Relaxed structures from a DFT study of interstitial Zn at the Ga core of the Lomer edge dislocation in GaAs (F-43m)

They can include metastable forms and reference structures, such as a clean host or a free molecule. Learned potentials proposed many of the starting structures, and made any amorphous part.

The defect in the dipole's cell (As280Ga280Zn, charge +2), relaxed in r2SCAN:
561
Lattice="19.9079 -20.1493 -2.0116 19.9108 20.1493 1.9971 0 0 16.0337" pbc="T T T"
Ga 19.892 -18.005 -0.009
As 18.034 -16.504 -0.009
As 21.954 -16.548 -0.011
Ga 24.428 -12.285 -0.011
Ga 20.434 -12.244 -0.009
Ga 16.544 -12.139 -0.008
Ga 12.63 -11.975 -0.007
As 26.519 -10.904 -0.012
As 22.451 -10.812 -0.011
As 10.615 -10.667 -0.007
As 14.638 -10.674 -0.008
As 18.526 -10.745 -0.008
Ga 8.617 -6.689 -0.008
Ga 12.611 -6.691 -0.009
Ga 16.51 -6.558 -0.01
Ga 20.382 -6.479 -0.01
Ga 24.389 -6.478 -0.012
Ga 28.472 -6.388 -0.012
Ga 32.576 -6.386 -0.013
As 10.616 -5.394 -0.017
As 6.716 -5.23 -0.015
As 14.501 -5.216 -0.013
As 18.367 -5.036 -0.011
As 22.331 -5.032 -0.01
As 26.364 -4.982 -0.012
As 34.682 -4.981 -0.014
As 30.523 -4.862 -0.013
Ga 9.262 -1.285 0.041
Ga 5.453 -0.861 -0.036
Ga 15.742 -0.824 -0.016
Ga 1.498 -0.747 -0.003
Ga 19.728 -0.747 -0.011
Ga 23.749 -0.703 -0.011
Ga 37.297 -0.703 -0.016
Ga 27.828 -0.624 -0.012
Ga 33.219 -0.623 -0.014
Ga 11.926 -1.231 0.056
As 19.519 -19.405 1.998
Ga 18.279 -15.092 1.996
Ga 22.237 -15.134 1.996
As 20.313 -13.662 1.997
As 24.327 -13.723 2.004
As 16.469 -13.511 1.998
Ga 18.532 -9.353 1.996
Ga 22.458 -9.368 1.993
Ga 26.507 -9.408 1.991
Ga 10.615 -9.331 1.999
Ga 14.634 -9.336 1.997
As 8.602 -8.018 2
As 12.629 -8.02 1.998
As 16.575 -7.921 1.997
As 20.475 -7.898 1.995
As 24.472 -7.939 1.992
As 28.514 -7.887 1.991
Ga 10.614 -4.106 1.998
Ga 6.749 -3.902 2.001
Ga 14.449 -3.878 1.998
Ga 18.19 -3.632 1.995
Ga 22.151 -3.603 1.994
Ga 26.232 -3.527 1.993
Ga 34.814 -3.526 1.991
Ga 30.524 -3.368 1.992
As 8.767 -2.618 2
As 12.428 -2.576 1.998
As 5.068 -2.221 1.999
As 16.139 -2.206 1.996
As 20.07 -2.15 1.996
As 24.074 -2.121 1.994
As 36.969 -2.121 1.989
As 28.229 -2.027 1.993
As 32.816 -2.026 1.991
Ga 10.33 0.499 2.016
Zn 7.517 1.697 1.998
Ga 13.281 1.995 1.996
Ga 3.946 2.129 2.001
Ga 17.276 2.103 1.996
Ga 21.235 2.145 1.995
Ga 25.148 2.205 1.994
Ga 35.896 2.207 1.989
Ga 28.795 2.683 1.992
Ga 32.252 2.684 1.991
As 10.952 3.091 2
As 6.057 3.538 2
As 15.158 3.522 1.998
As 19.164 3.6 1.995
As 23.097 3.644 1.995
As 26.778 3.939 1.992
As 34.267 3.941 1.99
As 30.523 4.284 1.991
Ga 8.61 7.693 1.999
Ga 12.639 7.717 1.999
Ga 16.718 7.869 1.997
Ga 20.709 7.904 1.995
Ga 24.598 8.01 1.993
Ga 28.511 8.174 1.992
As 10.618 9.227 1.999
As 14.634 9.259 1.998
As 18.693 9.338 1.997
As 22.615 9.403 1.994
As 26.504 9.476 1.992
Ga 24.621 13.582 1.988
Ga 16.751 13.675 1.997
Ga 20.752 13.666 1.995
As 18.807 15.117 1.996
As 22.764 15.104 1.992
Ga 11.927 -1.23 3.939
Ga 19.93 -18.003 4
As 22.023 -16.56 3.999
As 18.06 -16.507 4
Ga 24.422 -12.275 4.001
Ga 20.433 -12.241 4.001
Ga 16.544 -12.138 4.003
Ga 12.63 -11.974 4.003
As 26.517 -10.902 3.992
As 22.446 -10.806 4.002
As 10.615 -10.667 4.005
As 14.637 -10.673 4.004
As 18.525 -10.743 4.002
Ga 8.617 -6.689 4.007
Ga 12.612 -6.691 4.005
Ga 16.511 -6.558 4.004
Ga 20.382 -6.479 3.999
Ga 24.39 -6.478 3.997
Ga 28.472 -6.388 3.996
Ga 32.575 -6.387 3.996
As 10.616 -5.394 4.014
As 6.716 -5.23 4.016
As 14.502 -5.217 4.008
As 18.367 -5.036 4.002
As 22.331 -5.032 3.999
As 26.364 -4.982 3.997
As 34.682 -4.981 3.995
As 30.523 -4.862 3.996
Ga 9.255 -1.294 3.965
Ga 5.452 -0.861 4.032
Ga 15.743 -0.824 4.009
Ga 1.498 -0.747 4.007
Ga 19.729 -0.747 4.002
Ga 23.749 -0.703 3.999
Ga 37.297 -0.702 3.995
Ga 27.829 -0.624 3.997
Ga 33.219 -0.623 3.996
As 13.563 0.55 3.993
As 3.621 0.7 4.001
As 17.602 0.701 4.003
As 21.614 0.746 4.001
As 25.637 0.818 4
As 35.41 0.819 3.994
As 29.282 1.347 3.997
As 31.766 1.348 3.996
Ga 10.676 4.611 4.05
Ga 6.369 4.915 4.011
Ga 14.873 4.927 4.017
Ga 18.91 5.014 4.003
Ga 22.864 5.056 4
Ga 26.685 5.309 3.997
Ga 34.367 5.31 3.995
Ga 30.526 5.581 3.996
As 8.594 6.164 3.99
As 12.681 6.21 4.006
As 16.824 6.426 4.009
As 20.831 6.486 4.002
As 24.673 6.638 3.998
As 28.519 6.844 3.997
As 32.533 6.844 3.996
Ga 10.618 10.737 4.002
Ga 14.638 10.751 4.003
Ga 18.682 10.78 4.002
Ga 22.607 10.793 3.999
Ga 26.507 10.815 3.997
As 16.672 12.215 4.002
As 20.663 12.247 4
As 24.562 12.223 3.998
As 12.627 12.265 4.002
Ga 18.984 16.546 4.001
Ga 22.935 16.508 3.999
As 21.061 17.997 4
As 7.626 0.484 4.052
As 19.536 -19.403 6.004
Ga 18.285 -15.092 6.005
Ga 22.246 -15.137 6.003
As 20.319 -13.665 6.005
As 24.34 -13.74 5.998
As 16.472 -13.513 6.007
Ga 18.532 -9.352 6.007
Ga 22.457 -9.365 6.005
Ga 26.508 -9.408 5.998
Ga 10.616 -9.329 6.01
Ga 14.633 -9.333 6.009
As 8.603 -8.017 6.014
As 12.628 -8.016 6.013
As 16.575 -7.922 6.009
As 20.474 -7.896 6.006
As 24.472 -7.939 6.001
As 28.513 -7.886 6
Ga 10.631 -4.052 6.002
Ga 6.825 -3.832 5.989
Ga 14.393 -3.818 5.982
Ga 18.185 -3.628 6.007
Ga 22.15 -3.603 6.004
Ga 26.232 -3.527 6.001
Ga 34.815 -3.526 6
Ga 30.524 -3.368 6.001
As 8.833 -2.515 6.044
As 12.4 -2.474 6.011
As 5.071 -2.228 6.032
As 16.137 -2.203 6.012
As 20.068 -2.15 6.006
As 24.073 -2.121 6.003
As 36.972 -2.121 5.999
As 28.229 -2.027 6.001
As 32.817 -2.026 6
Ga 8.153 1.906 6.021
Ga 13.068 1.917 6.014
Ga 4.022 2.094 6.009
Ga 17.206 2.102 6.008
Ga 21.21 2.146 6.004
Ga 25.139 2.206 6.003
Ga 35.912 2.207 5.998
Ga 28.793 2.684 6.001
Ga 32.257 2.684 6
As 10.622 3.077 6.024
As 6.217 3.459 6.004
As 15.012 3.466 6.006
As 19.117 3.59 6.006
As 23.08 3.641 6.004
As 26.773 3.938 6.002
As 34.277 3.939 6
As 30.525 4.282 6
Ga 8.608 7.693 5.996
Ga 12.642 7.721 6.013
Ga 16.72 7.874 6.012
Ga 20.709 7.906 6.006
Ga 24.598 8.011 6.004
Ga 28.511 8.174 6.002
As 10.617 9.228 6.004
As 14.636 9.263 6.009
As 18.695 9.341 6.009
As 22.615 9.404 6.005
As 26.505 9.476 6.003
Ga 24.62 13.581 6.009
Ga 16.751 13.675 6.007
Ga 20.752 13.665 6.005
As 18.807 15.117 6.006
As 22.764 15.104 6.006
Ga 19.936 -18.003 8.008
As 22.029 -16.56 8.007
As 18.064 -16.508 8.008
Ga 24.43 -12.29 8.005
Ga 20.434 -12.242 8.01
Ga 16.545 -12.138 8.011
Ga 12.63 -11.974 8.013
As 26.511 -10.896 8.005
As 22.453 -10.814 8.006
As 10.615 -10.665 8.015
As 14.638 -10.673 8.013
As 18.525 -10.742 8.012
Ga 8.627 -6.664 8.008
Ga 12.609 -6.667 8.009
Ga 16.493 -6.539 8.001
Ga 20.377 -6.474 8.008
Ga 24.39 -6.478 8.006
Ga 28.472 -6.389 8.005
Ga 32.575 -6.387 8.004
As 10.62 -5.358 8.019
As 6.736 -5.198 8.002
As 14.49 -5.187 7.996
As 18.363 -5.033 8.01
As 22.33 -5.033 8.007
As 26.364 -4.982 8.006
As 34.683 -4.981 8.004
As 30.523 -4.862 8.005
Ga 9.399 -1.189 8.044
Ga 11.83 -1.186 8.036
Ga 5.519 -0.817 8.021
Ga 15.703 -0.811 8.015
Ga 1.514 -0.746 8.015
Ga 19.714 -0.744 8.009
Ga 23.743 -0.702 8.007
Ga 37.306 -0.701 8.002
Ga 27.827 -0.623 8.005
Ga 33.222 -0.622 8.003
As 7.72 0.536 8.022
As 13.507 0.542 8.015
As 3.65 0.698 8.016
As 17.577 0.701 8.011
As 21.602 0.746 8.008
As 25.632 0.818 8.007
As 35.418 0.82 8.002
As 29.283 1.346 8.005
As 31.768 1.347 8.004
Ga 10.617 4.635 8.019
Ga 6.394 4.907 8.01
Ga 14.838 4.914 8.01
Ga 18.895 5.014 8.01
Ga 22.858 5.056 8.009
Ga 26.683 5.309 8.007
Ga 34.369 5.31 8.004
Ga 30.526 5.58 8.005
As 8.579 6.2 8.01
As 12.654 6.206 8.011
As 16.801 6.411 8.009
As 20.822 6.483 8.01
As 24.669 6.636 8.008
As 28.518 6.843 8.007
As 32.534 6.844 8.005
Ga 10.616 10.736 8.011
Ga 14.638 10.752 8.013
Ga 18.682 10.781 8.013
Ga 22.605 10.792 8.011
Ga 26.509 10.815 8.01
As 16.672 12.216 8.012
As 20.663 12.248 8.011
As 24.561 12.219 8.012
As 12.626 12.264 8.011
Ga 18.989 16.548 8.01
Ga 22.94 16.504 8.016
As 21.068 17.998 8.009
As 19.536 -19.403 10.012
Ga 18.285 -15.094 10.012
Ga 22.247 -15.137 10.012
As 20.319 -13.666 10.012
As 24.339 -13.739 10.012
As 16.473 -13.514 10.014
Ga 22.455 -9.365 10.007
Ga 26.507 -9.407 10.012
Ga 10.616 -9.318 10.015
Ga 14.631 -9.325 10.014
Ga 18.521 -9.34 10.012
As 8.607 -8 10.016
As 12.628 -8.003 10.015
As 16.564 -7.903 10.013
As 20.472 -7.896 10.01
As 24.47 -7.939 10.011
As 28.513 -7.887 10.01
Ga 10.618 -4.014 10.016
Ga 6.832 -3.85 10.017
Ga 14.397 -3.844 10.015
Ga 18.179 -3.621 10.013
Ga 22.148 -3.602 10.011
Ga 26.231 -3.526 10.01
Ga 34.817 -3.525 10.008
Ga 30.524 -3.368 10.009
As 8.788 -2.509 10.019
As 12.442 -2.501 10.016
As 5.1 -2.214 10.017
As 16.127 -2.207 10.014
As 20.066 -2.148 10.012
As 24.071 -2.12 10.011
As 36.977 -2.12 10.006
As 28.229 -2.026 10.01
As 32.819 -2.026 10.008
Ga 8.173 1.927 10.016
Ga 13.058 1.932 10.014
Ga 4.035 2.103 10.019
Ga 17.195 2.105 10.013
Ga 21.204 2.147 10.012
Ga 25.136 2.205 10.011
Ga 35.915 2.207 10.006
Ga 28.793 2.683 10.009
Ga 32.258 2.683 10.008
As 10.617 3.101 10.016
As 6.226 3.469 10.017
As 15.005 3.473 10.015
As 19.111 3.589 10.013
As 23.077 3.64 10.012
As 26.773 3.936 10.009
As 34.278 3.938 10.007
As 30.525 4.281 10.008
Ga 8.6 7.71 10.016
Ga 12.633 7.715 10.016
Ga 16.71 7.863 10.014
Ga 20.706 7.905 10.014
Ga 24.597 8.011 10.012
Ga 28.512 8.175 10.011
As 10.615 9.231 10.016
As 14.629 9.258 10.015
As 18.687 9.333 10.014
As 22.615 9.404 10.015
As 26.505 9.476 10.014
Ga 24.644 13.602 10.004
Ga 16.753 13.676 10.015
Ga 20.757 13.668 10.015
As 18.811 15.118 10.014
As 22.77 15.105 10.018
Ga 19.93 -18.004 12.017
As 22.023 -16.561 12.015
As 18.06 -16.508 12.016
Ga 24.421 -12.275 12.01
Ga 20.431 -12.239 12.012
Ga 16.543 -12.137 12.015
Ga 12.63 -11.973 12.016
As 26.517 -10.902 12.017
As 22.445 -10.805 12.01
As 10.615 -10.664 12.016
As 14.636 -10.672 12.015
As 18.522 -10.74 12.012
Ga 8.627 -6.665 12.024
Ga 12.609 -6.667 12.021
Ga 16.494 -6.541 12.027
Ga 20.379 -6.477 12.014
Ga 24.388 -6.478 12.014
Ga 28.472 -6.388 12.014
Ga 32.576 -6.387 12.012
As 10.62 -5.358 12.013
As 6.737 -5.198 12.032
As 14.491 -5.189 12.033
As 18.364 -5.035 12.014
As 22.329 -5.032 12.015
As 26.363 -4.983 12.014
As 34.684 -4.982 12.011
As 30.524 -4.862 12.013
Ga 9.401 -1.187 11.994
Ga 11.831 -1.186 11.997
Ga 5.519 -0.818 12.013
Ga 15.704 -0.811 12.011
Ga 1.514 -0.747 12.023
Ga 19.714 -0.744 12.015
Ga 23.743 -0.702 12.015
Ga 37.306 -0.701 12.01
Ga 27.827 -0.623 12.014
Ga 33.222 -0.622 12.012
As 7.72 0.536 12.008
As 13.508 0.543 12.013
As 3.65 0.698 12.021
As 17.577 0.701 12.014
As 21.602 0.746 12.015
As 25.632 0.818 12.015
As 35.418 0.819 12.01
As 29.283 1.346 12.013
As 31.768 1.347 12.012
Ga 10.616 4.635 12.014
Ga 6.394 4.908 12.024
Ga 14.837 4.913 12.019
Ga 18.894 5.012 12.016
Ga 22.857 5.054 12.016
Ga 26.682 5.308 12.014
Ga 34.37 5.309 12.011
Ga 30.526 5.579 12.013
As 8.579 6.2 12.022
As 12.654 6.205 12.02
As 16.801 6.411 12.019
As 20.821 6.481 12.016
As 24.669 6.634 12.014
As 28.518 6.841 12.013
As 32.534 6.842 12.012
Ga 10.615 10.736 12.021
Ga 14.638 10.752 12.017
Ga 18.683 10.779 12.015
Ga 22.617 10.804 12.014
Ga 26.515 10.825 12.014
As 16.673 12.215 12.018
As 20.665 12.246 12.015
As 24.576 12.239 12.014
As 12.626 12.264 12.02
Ga 18.993 16.548 12.018
Ga 22.957 16.523 12.016
As 21.073 18 12.016
As 19.519 -19.406 14.019
Ga 18.279 -15.092 14.02
Ga 22.236 -15.133 14.017
As 20.312 -13.66 14.016
As 24.327 -13.723 14.008
As 16.469 -13.511 14.02
Ga 18.532 -9.353 14.02
Ga 22.458 -9.368 14.018
Ga 26.507 -9.408 14.019
Ga 10.615 -9.33 14.022
Ga 14.633 -9.334 14.02
As 8.603 -8.017 14.019
As 12.628 -8.017 14.017
As 16.575 -7.923 14.02
As 20.474 -7.898 14.019
As 24.471 -7.939 14.019
As 28.514 -7.887 14.018
Ga 10.63 -4.052 14.029
Ga 6.829 -3.831 14.045
Ga 14.393 -3.819 14.046
Ga 18.185 -3.629 14.017
Ga 22.149 -3.603 14.018
Ga 26.232 -3.527 14.017
Ga 34.815 -3.526 14.015
Ga 30.524 -3.368 14.016
As 8.834 -2.511 13.996
As 12.401 -2.476 14.019
As 5.071 -2.23 14
As 16.137 -2.204 14.014
As 20.068 -2.15 14.019
As 24.072 -2.121 14.019
As 36.973 -2.121 14.013
As 28.229 -2.027 14.017
As 32.817 -2.026 14.015
Ga 8.148 1.904 14.011
Ga 13.068 1.916 14.014
Ga 4.021 2.093 14.029
Ga 17.205 2.101 14.018
Ga 21.209 2.145 14.019
Ga 25.139 2.205 14.02
Ga 35.912 2.206 14.014
Ga 28.793 2.683 14.017
Ga 32.257 2.683 14.017
As 10.62 3.074 14.007
As 6.215 3.46 14.029
As 15.011 3.465 14.024
As 19.116 3.589 14.02
As 23.08 3.64 14.02
As 26.773 3.937 14.018
As 34.277 3.938 14.016
As 30.525 4.281 14.017
Ga 8.607 7.693 14.036
Ga 12.641 7.719 14.018
Ga 16.72 7.873 14.016
Ga 20.71 7.907 14.016
Ga 24.599 8.011 14.016
Ga 28.513 8.175 14.015
As 10.617 9.227 14.027
As 14.635 9.262 14.022
As 18.695 9.34 14.019
As 22.617 9.406 14.014
As 26.506 9.477 14.014
Ga 24.644 13.602 14.026
Ga 16.753 13.675 14.022
Ga 20.756 13.665 14.017
As 18.81 15.117 14.021
As 22.768 15.102 14.012
As 7.623 0.482 15.979
As 13.561 0.549 16.035
As 3.621 0.698 16.036
As 17.602 0.7 16.022
As 21.613 0.745 16.023
As 25.637 0.817 16.023
As 35.41 0.818 16.017
As 29.282 1.346 16.021
As 31.766 1.347 16.021
Ga 10.673 4.609 15.981
Ga 6.368 4.915 16.023
Ga 14.872 4.927 16.012
Ga 18.91 5.015 16.021
Ga 22.865 5.056 16.023
Ga 26.685 5.31 16.021
Ga 34.367 5.311 16.019
Ga 30.526 5.581 16.02
As 8.593 6.164 16.042
As 12.68 6.208 16.026
As 16.824 6.426 16.019
As 20.832 6.487 16.021
As 24.673 6.638 16.021
As 28.519 6.845 16.02
As 32.533 6.845 16.018
Ga 10.618 10.737 16.029
Ga 14.639 10.751 16.027
Ga 18.682 10.78 16.025
Ga 22.605 10.791 16.021
Ga 26.509 10.815 16.019
As 16.672 12.215 16.027
As 20.663 12.247 16.023
As 24.561 12.219 16.018
As 12.627 12.264 16.028
Ga 18.989 16.547 16.025
Ga 22.94 16.503 16.014
As 21.068 17.997 16.023
